{"formula": "tetragonal barium titanium oxide", "sg": "P4mm, tetragonal", "case": "indium dopant on a titanium site (In_Ti)", "xc": "r²SCAN", "remark": "the perfect host is probably unstable at 0 K", "shortest In–O bond length, q = +1 [angstrom]": 2.09, "off-centre displacement of the In atom at charge +1 [angstrom]": 0.05}